DFT results

formula; space group; method; average volume of potassium atoms by Bader partitioning [Å³]; average volume of cadmium atoms by Bader partitioning [Å³]; average volume of oxygen atoms by Bader partitioning [Å³]; average volume of selenium atoms by Bader partitioning [Å³]
Cd2 K2 O1 Se2; C2/m, No. 12; r2SCAN+rVV10; 20.8; 19.8; 17.5; 36.9